Simulation summary

[r²SCAN on r²SCAN+rVV10 geometries] MoS2 (2H polytype, P63/mmc) containing 3.7×10²⁰ O atoms per cm³ on 1% of its S lattice sites, bulk layered host at its undoped r2SCAN+rVV10 lattice constants, regularly spaced neutral dopants, without spin-orbit effects (remark: not checked against measurements): no. of free carriers per dopant (host conduction or valence band) = 0.00
[r2SCAN] InSb (F-43m) with Bi replacing 6.25% of the Sb atoms (9.0×10²⁰ cm⁻³), periodically repeated neutral impurity, at the pure host's r2SCAN+rVV10 lattice constants, SOC not included (remark: not checked against measurements): no. of free carriers per dopant (host conduction or valence band) = 0.00
[LAK on r²SCAN+rVV10 geometries] MoSe2 (2H polytype, P63/mmc) containing 3.2×10²⁰ F atoms per cm³ on 1% of its Se lattice sites, bulk layered, fixed cell of the undoped crystal (r2SCAN+rVV10), periodic neutral dopants, mirror-only m site, SOC excluded (remark: not checked against measurements; another form is close in energy, and other methods may prefer it; one dopant per cell can't show mixed charge states): no. of free carriers per dopant (host conduction or valence band) = 0.00
[TASK on r²SCAN geometries] F-43m InP with [Sc_In] = 1.2×10²¹ cm⁻³ (6.25% of In sites), periodically repeated neutral impurity, at the pure host's r2SCAN+rVV10 lattice constants, SOC not included (remark: not checked against measurements): no. of free carriers per dopant (host conduction or valence band) = 0.00
[TASK on r²SCAN geometries] hexagonal ZnO (P63mc) with Pb substituting for 2.78% of the Zn atoms (1.2×10²¹ cm⁻³), neutral dopants in a periodic supercell, undoped r2SCAN lattice parameters, without SOC (remark: not checked against measurements; one dopant per cell can't show mixed charge states): no. of free carriers per dopant (host conduction or valence band) = 0.00
[LAK on r²SCAN geometries] GaAs (F-43m) with Y replacing 3.12% of the Ga atoms (6.9×10²⁰ cm⁻³), neutral dopants in a periodic supercell, undoped r2SCAN lattice parameters, without SOC (remark: not checked against measurements): no. of free carriers per dopant (host conduction or valence band) = 0.00
[r2SCAN] hexagonal SiC (4H, P6₃mc) containing 3.8×10²⁰ Bi atoms/cm³ in place of 0.781% of the Si atoms, uncharged dopants in a regular array, each on a quasi-cubic site next to 4 carbon atoms, r2SCAN lattice as before doping, 3m symmetry at the dopant, SOC ignored (remark: not checked against measurements; another form is close in energy, and other methods may prefer it; one dopant per cell can't show mixed charge states): no. of free carriers per dopant (host conduction or valence band) = 0.00
[LAK on r²SCAN geometries] β-Ga2O3:V (C2/m, [V] = 6.3×10²⁰ cm⁻³, on 1.67% of Ga sites), neutral impurity under periodic boundary conditions, site surrounded by 6 O, cell held at the undoped r2SCAN lattice, without spin-orbit coupling (remark: not checked against measurements; one dopant per cell can't show mixed charge states): no. of free carriers per dopant (host conduction or valence band) = 0.00
[r2SCAN] hexagonal GaN (P63mc) with In substituting for 6.25% of the Ga atoms (2.7×10²¹ cm⁻³), neutral dopants in a periodic supercell, undoped r2SCAN lattice parameters, without SOC (remark: not checked against measurements): no. of free carriers per dopant (host conduction or valence band) = 0.00
[LAK on r²SCAN geometries] monoclinic β polymorph of Ga2O3 (C2/m) with Ga-site Mn doping (site fraction 4.17%, dopant density 1.6×10²¹/cm³), neutral dopant in a periodic supercell, site coordinated by 6 O, undoped r2SCAN lattice parameters, Cs site symmetry, without SOC (remark: not checked against measurements; another form is close in energy, and other methods may prefer it; one dopant per cell can't show mixed charge states): no. of free carriers per dopant (host conduction or valence band) = 0.00
[LAK on r²SCAN geometries] Tl-doped 4H-SiC (P6₃mc, 1.3×10²¹ cm⁻³, 2.78% of Si sites substituted), periodically repeated neutral dopants, h site coordinated by 4 C, r2SCAN lattice constants of the pristine host, site symmetry 3m, no SOC (remark: not checked against measurements; another form is close in energy, and other methods may prefer it; one dopant per cell can't show mixed charge states): no. of free carriers per dopant (host conduction or valence band) = 0.00
[HSE06 on r²SCAN geometries] substitutional Si_(1−x)O_x (Fd-3m, x = 3.12%, [O] = 1.5×10²¹ cm⁻³), neutral dopants in a periodic supercell, undoped r2SCAN lattice parameters, C2v site symmetry, without SOC (remark: not checked against measurements; the host is distorted throughout the cell; one dopant per cell can't show mixed charge states): no. of free carriers per dopant (host conduction or valence band) = 0.00
[LAK on r²SCAN geometries] Si3Ge (P-4m2) with C on 0.521% of the Si sites (1.9×10²⁰ cm⁻³), ordered alloy, periodic array of neutral dopants, site beside 4 Si, at the undoped r2SCAN lattice, site symmetry -42m, no spin-orbit coupling (remark: not checked against measurements; another form is close in energy, and other methods may prefer it): no. of free carriers per dopant (host conduction or valence band) = 0.00